Simulation summary

r²SCAN+rVV10 predicts that Sr3Pt2 (R-3) has an average volume per atom of 29.1 Å^3/atom.

r²SCAN gives MoZrSi (No. 62) a r2SCAN square-wire resistivity ρ (w = 8 nm, T = 300 K, any SOC correction included) of 54.1 μΩ·cm, a Drude relaxation time at 300 K (r2SCAN, with any spin-orbit correction) of 13.7 fs, an electrical resistivity due to phonon scattering at 77 K in the Ziman approximation, using r2SCAN with any correction for spin-orbit interaction of 4.48 μΩ·cm, an intraband plasma energy at the r2SCAN level of 2.98 eV, a temperature coefficient of the phonon-limited resistivity at 300 K (r2SCAN, with any spin-orbit correction) of 0.385 % per K and a resistivity anisotropy ρ_max/ρ_min (r2SCAN, with any spin-orbit correction) of 1.60.

r²SCAN predicts that Al₂SbAs (No. 122) has a theoretical minimum vertical gap between the valence and conduction bands of 1.58 eV and a bandgap calculated with spin–orbit coupling (SOC) of 1.44 eV.

isotropic Eliashberg theory in r²SCAN gives Al₃Ga (No. 221) a r2SCAN superconducting transition temperature from isotropic Eliashberg theory including any spin-orbit correction of 1.9 K.

isotropic Eliashberg theory in r²SCAN gives Pd₇Nb (No. 65) (spin-orbit: if heavy) an isotropic Eliashberg T_c of 0.0 K.

strained cells' stresses (r²SCAN) gives SrBi2Te4 (R-3m) a longitudinal modulus C_L as entered in AMSET of 41 GPa.

r²SCAN+rVV10 predicts that Y3Ag (Pnma) has a K_0 of 48 GPa.

PBEsol predicts that Ta₂Zn₃O₈ (No. 15) has a K_0 of 128 GPa.

r²SCAN+rVV10 gives Sn₄Li₃Se₈ (No. 12) a formation energy per atom of -0.72 eV atom⁻¹.

rev-vdW-DF2 gives Bi₂OSe₂ (No. 129) a formation energy per atom of -0.69 eV atom⁻¹.

r²SCAN+U gives Mn₈Ba₈O₂₁ (No. 6) a formation energy per atom of -2.56 eV atom⁻¹.

r²SCAN predicts that YCoSi2 (Cmcm) has a theoretical electronic band gap of 0.00 eV.